Computed values

PBEsol run on MgZn2-type TiZn2 finished: ΔHf = -0.22 eV per atom
HSE06 run on monoclinic Rh2Pt4In7Sn in Pm finished: ΔHf = -0.49 eV per atom
SG4 run on monoclinic SrRhBi in P2_1/m (remark: doubtful: it includes the strain energy of another functional's geometry) finished: ΔHf = -0.43 eV per atom
optB86b-vdW run on TaPt2Ni in Pmmn (remark: doubtful: it includes the strain energy of another functional's geometry) finished: ΔHf = -0.68 eV per atom